* orthorhombic Fe2BiSbO8 (Immm): DFT-r2SCAN (remark: not the ground state) average distance between Sb and its 6 nearest neighbours 1.998 Å
* monoclinic HfMo3S4Te2Se2 (Cm): DFT-PBEsol calculated band gap E_g 0.00 eV